antiperovskite Mn4N (Pm-3m); DFT-LDA; density of states within about 0.4 eV of the Fermi level: 1.087 states/eV per atom; spin polarisation near the Fermi level: 0.31 %; largest spin moment on one atom: 3.889 μB; vs measured: ordered moment = 0.9 μB (perovskite type, for Mn, Mn(f) site, antiparallel to Mn(e))
tetragonal MgSc4Zr (#123), substitutional lutetium on the scandium site (LuSc) (next to 8 Sc and 4 Zr), 1 in 16; r2SCAN+SOC; density of states within about 0.4 eV of the Fermi level: 1.358 states/eV per atom